First-principles data

Ag$_4$CdGe$_2$S$_7$ in Cc, monoclinic was studied in r²SCAN, where its phonon cut-off frequency ν$_{max}$ equals 423 cm⁻¹, its frequency of the uppermost LO branch as q → 0 equals 423 cm⁻¹, its arithmetic mean of the phonon frequencies equals 179 cm⁻¹, its Debye temperature Θ$_D$ based on the mean phonon frequency ⟨ω⟩ equals 344 K, its maximum phonon gap width Δω$_{max}$ equals 26 cm⁻¹ and its ZPE equals 33.3 meV per atom.
ZnNiGeO$_4$ in P4$_1$22, tetragonal was studied in r²SCAN+U, where its phonon cut-off frequency ν$_{max}$ equals 727 cm⁻¹, its arithmetic mean of the phonon frequencies equals 385 cm⁻¹, its Debye temperature Θ$_D$ based on the mean phonon frequency ⟨ω⟩ equals 738 K, its maximum phonon gap width Δω$_{max}$ equals 0 cm⁻¹, its ZPE equals 71.6 meV per atom and its heat capacity per unit mass at constant volume and 298 K equals 0.496 J/g·K.
CoCr$_2$Se$_4$ in C2/m, monoclinic was studied in r²SCAN, where its phonon cut-off frequency ν$_{max}$ equals 292 cm⁻¹, its arithmetic mean of the phonon frequencies equals 171 cm⁻¹, its Debye temperature Θ$_D$ based on the mean phonon frequency ⟨ω⟩ equals 328 K, its maximum phonon gap width Δω$_{max}$ equals 25 cm⁻¹, its ZPE equals 31.8 meV per atom and its heat capacity per unit mass at constant volume and 298 K equals 0.342 J/g·K.
Within r²SCAN+rVV10, Na$_2$H$_2$P$_2$O$_6$·6H$_2$O in C2/c, monoclinic is found to have a phonon cut-off frequency ν$_{max}$ of 3645 cm⁻¹, a frequency of the uppermost LO branch as q → 0 of 3645 cm⁻¹, an arithmetic mean of the phonon frequencies of 1008 cm⁻¹, a Debye temperature Θ$_D$ based on the mean phonon frequency ⟨ω⟩ of 1934 K, a maximum phonon gap width Δω$_{max}$ of 932 cm⁻¹ and a ZPE of 187.5 meV per atom.